Task: estimate the binary-encounter-Bethe (BEB) theory on G0W0 levels//ωB97X-D3(BJ) result for gaseous RhCp(PH3) (name: (cyclopentadienyl)(phosphine)rhodium) (remark: not checked against measurements; a ground state's spin is unsure).
Answer: total electron-impact ionization cross section at 8 eV 0.459 Å², total electron-impact ionization cross section at 10 eV 1.91 Å², total electron-impact ionization cross section at 12 eV 3.68 Å², total electron-impact ionization cross section at 15 eV 6.88 Å², total electron-impact ionization cross section at 20 eV 12.3 Å² and total electron-impact ionization cross section at 30 eV 19.6 Å²